DFT results

V₂CGe [R3̄m] by HSE06 hybrid DFT -> wavenumber of the lowest-lying optical phonon at the Brillouin zone centre (negative if imaginary) 99.55 cm^-1